{"formula": "CaIn2TiO6", "sg": "R3", "case": "at 9 GPa", "xc": "GGA-PBEsol", "V/N [Å³/atom]": 11.7}